First-principles data

Crystal & Symmetry & Case & Theory & Result \\
\hline
InAl3O6 & R3 & - & SevenNet-0 (machine-learned potential) & isotropic shear modulus μ (Hill approximation) 96.46 GPa; polycrystalline Young's modulus (Hill) 248.3 GPa; C11 362.7 GPa; C12 152.4 GPa; C13 104.9 GPa; C33 313.3 GPa \\
As$_{2}$CoNi & P-3m1, trigonal & uniaxially strained by -1.6% along [11-20] & PET-MAD-S 1.6 (machine-learned potential) & atomic volume 13.6 A^3/atom \\